Calculated properties

| Compound | Space group | System | Method | Remark | Result |
|---|---|---|---|---|---|
| Fe6Co5Ir | Immm | 193Ir Mössbauer parameters | DFT (r2SCAN) | - | quadrupole splitting (Ir) 0.18 mm/s; field gradient Vzz (Ir) 1.16 ×10²¹ V/m²; field gradient's asymmetry (Ir) 0.05 |
| MgIrSn | Pnma | - | DFT (r2SCAN) | - | quadrupole coupling size (Ir) 169 MHz; highest NQR line (Ir) 88.5 MHz |
| AuSbO4 | C2/c | - | DFT (r2SCAN) | - | field gradient Vzz (Au) 14.5 ×10²¹ V/m²; field gradient's asymmetry (Au) 0.32; quadrupole coupling size (Au) 191 MHz; highest NQR line (Au) 97.2 MHz |
| film of cubic BAs(100) on tetragonal PrOBr(001) | - | - | r2SCAN+rVV10 | - | shortest distance across 2.93 Å |
| orthorhombic BiB3O6 | - | valence-band holes | HSE06 + SOC | - | highest power factor over relaxation time (300 K) 19 ×10¹⁰ W/(m K² s); highest power factor over relaxation time (600 K) 35 ×10¹⁰ W/(m K² s); highest power factor over relaxation time (900 K) 43 ×10¹⁰ W/(m K² s) |
| CsHg2MnCl8 | P-1 | - | r2SCAN+U+rVV10 | - | field gradient Vzz (Hg) -53.8 ×10²¹ V/m²; field gradient's asymmetry (Hg) 0.17 |
| 2D heterostructure antimonene/BiClTe | - | - | r2SCAN+rVV10 with HSE06 band edges | this method failed a lab check: barrier for holes | hole barrier from the lower sheet into the upper -0.989 eV |
| Ca4TiN4 | P-1 | - | r2SCAN + SOC | - | undoped Seebeck coefficient (900 K) -828 μV/K |
| Ag2In2Te3S | C2 | - | GW (G0W0 from r2SCAN) | - | theoretical least direct gap 1.20 eV; theoretical band gap with spin-orbit coupling 1.09 eV; theoretical least direct gap with spin-orbit coupling 1.09 eV |
| RhAsSe | P213 | - | DFT (r2SCAN) | - | electron polaron mass 0.55 m_e |
| PbCo(PO4)2 | C2/m | - | r2SCAN+U | - | field gradient Vzz (P) -3.14 ×10²¹ V/m²; field gradient's asymmetry (P) 0.01 |
| Sr2CaTe3 | P-3m1 | valence-band holes | r2SCAN + SOC | - | Seebeck coefficient at 300 K (doping 1e+21 per cm³) 23 μV/K |
| FeAs4 | C2/m | CB electrons | HSE06 + SOC | - | Seebeck coefficient at 300 K (doping 1e+18 per cm³) -428 μV/K; Seebeck coefficient at 300 K (doping 1e+19 per cm³) -253 μV/K; Seebeck coefficient at 300 K (doping 1e+20 per cm³) -126 μV/K; Seebeck coefficient at 300 K (doping 1e+21 per cm³) -36 μV/K |
| Cu3AsO4 | I-42m | - | HSE06 + SOC | - | undoped conductivity over relaxation time (a, 300 K) 0.0020 ×10¹⁸ per Ω m s; undoped conductivity over relaxation time (a, 600 K) 0.29 ×10¹⁸ per Ω m s; undoped conductivity over relaxation time (a, 900 K) 1.7 ×10¹⁸ per Ω m s; undoped conductivity over relaxation time (c, 300 K) 0.0016 ×10¹⁸ per Ω m s; undoped conductivity over relaxation time (c, 600 K) 0.24 ×10¹⁸ per Ω m s; undoped conductivity over relaxation time (c, 900 K) 1.5 ×10¹⁸ per Ω m s |
| La2ZrCo9 | R-3m | - | r2SCAN + SOC | - | orbital moments (spins along c, La) -0.014 μB; orbital moments (spins along c, Zr) -0.032 μB; orbital moments (spins along a, La) -0.017 μB; orbital moments (spins along a, Zr) -0.027 μB |
| Ba3Si2As4 | C2/c | - | HSE06 + SOC | - | undoped conductivity over relaxation time (best conducting, 600 K) 3.5e-05 ×10¹⁸ per Ω m s; undoped conductivity over relaxation time (second, 600 K) 3.2e-05 ×10¹⁸ per Ω m s; undoped conductivity over relaxation time (third, 600 K) 1.1e-05 ×10¹⁸ per Ω m s |
| film of orthorhombic Pd7Se4(110) on tetragonal TiH2(101) | - | - | r2SCAN+rVV10 | the work of separation and contact potential missed their lab checks | work of separation 1.98 J/m²; contact potential 1.16 eV |
| WOF4 | I4 | - | r2SCAN+rVV10 | - | rms displacement at 298 K (W, c) 0.073 Å; rms displacement at 298 K (W, perpendicular to c) 0.110 Å; rms displacement at 298 K (O, c) 0.077 Å; rms displacement at 298 K (O, perpendicular to c) 0.145 Å; rms displacement at 298 K (F, c) 0.134 Å; rms displacement at 298 K (F, perpendicular to c) 0.142 Å |
| tetragonal PbTiO3 | - | valence-band holes | PBEsol on HSE06 bands + SOC | - | drift mobility at 300 K 70 cm²/(V s); weighted mobility at 300 K 73 cm²/(V s); diffusion coefficient at 300 K 1.8 cm²/s; momentum relaxation time at 300 K 23 fs; acoustic branches share of resistance to nearest 5 percent 25; modelled highest power factor at 300 K 7.3 μW/(cm K²) |
| Ba2FeO3Br | P4/nmm | - | r2SCAN + SOC | - | orbital moments (spins along c, Fe) 0.019 μB; orbital moments (spins along [110], Fe) 0.020 μB |
| AuCrSe2 | R-3m | 197Au Mössbauer parameters | DFT (r2SCAN) | - | quadrupole splitting (Au) -4.41 mm/s; field gradient Vzz (Au) -41.6 ×10²¹ V/m²; field gradient's asymmetry (Au) 0.00 |
| Mn5FeCo4 | P4/mmm | - | r2SCAN + SOC | - | orbital moments (spins along a, Fe) 0.056 μB |
| Ti6Fe5Rh | Cmmm | - | r2SCAN + SOC | - | magnetic anisotropy constant 0.025 MJ/m³; magnetic anisotropy energy 0.0051 meV per magnetic atom |
| Ca3IrN3 | Cmcm | 193Ir Mössbauer parameters | DFT (r2SCAN) | - | quadrupole splitting (Ir) 3.67 mm/s; field gradient Vzz (Ir) 23.8 ×10²¹ V/m²; field gradient's asymmetry (Ir) 0.09 |